Computed values

[SevenNet-l3i5 (machine-learned potential)] ThOTe [P4/nmm]: bulk modulus K = 72 GPa
[PET-OMat-S (machine-learned potential)] PtPdZr2GeSi [Pmm2]: bulk modulus K = 136 GPa
[SevenNet-l3i5 (machine-learned potential)] In5Sb4As [R3m]: bulk modulus K = 39 GPa
[DFT (PBEsol)] Cr6CdGe [Pm-3]: bulk modulus K = 210 GPa
[PET-OMat-S (machine-learned potential)] VHfN2 [P-6m2]: bulk modulus K = 209 GPa
[PET-OMat-S (machine-learned potential)] Zn2CdCuO4 [P3m1]: bulk modulus K = 114 GPa
[PET-MAD-S 1.6 (machine-learned potential)] Hg2SnCdTe4 [Pmmm]: bulk modulus K = 48 GPa
[MACE-MPA-0 (machine-learned potential)] Sn3AgAu2 [P-3m1]: bulk modulus K = 62 GPa